First-principles data

formula & space group & system & method & remark & formation energy [eV] \\
\hline
Rb2PdAgF6 & I4/mmm & neutral F vacancy (site 2 of 2), 30-atom cell, from the pure elements & DFT (r2SCAN) & doubtful: it includes the strain energy of another functional's geometry & 2.82 \\